Simulation summary

r²SCAN+rVV10 run on SrCuMnTe3 (P21/m), (010) surface, 6.2 Å film (remark: doubtful: it includes the strain energy of another functional's geometry) finished: surface energy γ = 0.57 J/m²
r²SCAN+rVV10 run on orthorhombic CoNi (001) (#62), 9.9 Å slab (remark: doubtful: it includes the strain energy of another functional's geometry) finished: surface energy γ = 3.07 J/m²
HSE run on SrNiSi3 (I4mm), (100) surface, 8.3 Å film (remark: doubtful: it includes the strain energy of another functional's geometry) finished: surface energy γ = 0.96 J/m²
MACE-MPA-0 (machine-learned potential) run on monoclinic AgCuAl (001) (#11), 8.2 Å slab finished: surface energy γ = 1.30 J/m²
r²SCAN+SOC run on tetragonal NbCu2 (100) (#139), 8.1 Å slab finished: surface energy γ = 2.23 J/m²
HSE run on alpha-cristobalite SiO2 (P41212), (001) surface, 8.8 Å film finished: surface energy γ = 2.14 J/m²; vs expt.: SiO2 (phase not stated): mean surface energy = 0.287 J/m²
HSE run on tetragonal YRhNiB2C (100) (#119), 5.4 Å slab (remark: doubtful: it includes the strain energy of another functional's geometry) finished: surface energy γ = 2.34 J/m²
GGA-PBEsol run on RhCu5 (C2/m), (010) surface, 5.4 Å film finished: surface energy γ = 2.02 J/m²
r²SCAN run on tetragonal LaNiGe3 (100) (#107), 4.4 Å slab finished: surface energy γ = 0.92 J/m²
HSE run on tetragonal BaRu2BP (100) (#107), 4.0 Å slab (remark: doubtful: it includes the strain energy of another functional's geometry) finished: surface energy γ = 1.72 J/m²
MACE-MPA-0 (machine-learned potential) run on tetragonal Cs3ReO4 (100) (#121), 13.4 Å slab finished: surface energy γ = 0.21 J/m²
SevenNet-l3i5 (machine-learned potential) run on orthorhombic Y2Te3 (100) (#70), 8.6 Å slab finished: surface energy γ = 0.64 J/m²
GGA-PBEsol run on PtPdTe2Se2 (Pc), (010) surface, 19.6 Å film finished: surface energy γ = 0.42 J/m²
MACE-MPA-0+D3(BJ) (machine-learned potential) run on monoclinic Ag2CdSiS3Se (010) (#8), 3.9 Å slab finished: surface energy γ = 0.56 J/m²
r²SCAN+SOC run on TiPdZnAl (F-43m), (110) surface, 4.4 Å film finished: surface energy γ = 1.54 J/m²
MACE-MPA-0 (machine-learned potential) run on geikielite (MgTiO3) (#148), (10-11) surface plane, 8.3 Å slab finished: surface energy γ = 1.22 J/m²
GGA-PBEsol run on monoclinic Si5CGe4 (010) (#8), 3.7 Å slab finished: surface energy γ = 0.97 J/m²
PET-MAD-S 1.6 (machine-learned potential) run on tetragonal CuAlSe2 (101) (#84), 4.2 Å slab finished: surface energy γ = 0.39 J/m²
GGA-PBEsol run on monoclinic Ti4W (001) (#11), 20.7 Å slab finished: surface energy γ = 2.08 J/m²
r²SCAN run on Tl4InBr5 (I4/m), (110) surface, 22.0 Å film finished: surface energy γ = 0.11 J/m²
HSE run on tetragonal HfAuAg (100) (#129), 8.6 Å slab (remark: doubtful: it includes the strain energy of another functional's geometry) finished: surface energy γ = 1.59 J/m²
PET-OMAD-S (machine-learned potential) run on rhombohedral Mg2LaAu4Zn (11-20) (#166), 4.5 Å slab finished: surface energy γ = 0.86 J/m²
r²SCAN run on rhombohedral PdCu2Sn4 (10-11) (#166), 7.3 Å slab finished: surface energy γ = 0.67 J/m²
MACE-MPA-0 (machine-learned potential) run on monoclinic TiAl5 (010) (#12), 12.8 Å slab finished: surface energy γ = 1.00 J/m²
r²SCAN+SOC run on tetragonal MoRh4Pt4 (100) (#139), 12.2 Å slab (remark: doubtful: it includes the strain energy of another functional's geometry) finished: surface energy γ = 2.50 J/m²
SCAN+rVV10 run on hexagonal Mg3Y3PtSi2 (10-10) (#189), 18.6 Å slab (remark: doubtful: it includes the strain energy of another functional's geometry) finished: surface energy γ = 1.50 J/m²
GGA-PBEsol run on orthorhombic Ca3Ag2Zn (100) (#65), 7.7 Å slab finished: surface energy γ = 0.71 J/m²
r²SCAN run on YSc4Pd5 (P4/mmm), (110) surface, 9.4 Å film finished: surface energy γ = 1.20 J/m²
MACE-MPA-0 (machine-learned potential) run on monoclinic Ti8ZnSb2 (001) (#12), 6.4 Å slab finished: surface energy γ = 1.22 J/m²
HSE run on trigonal RbLiSnCl6 (11-20) (#149), 13.0 Å slab finished: surface energy γ = 0.21 J/m²
GGA-PBEsol run on 2H-Au (11-20), 4.3 Å slab finished: surface energy γ = 1.24 J/m²; vs expt.: Au (fcc, Fm-3m): mean surface energy = 1.4 J/m²
HSE run on tetragonal W5Mo4 (110) (#139), 13.3 Å slab (remark: doubtful: it includes the strain energy of another functional's geometry) finished: surface energy γ = 3.47 J/m²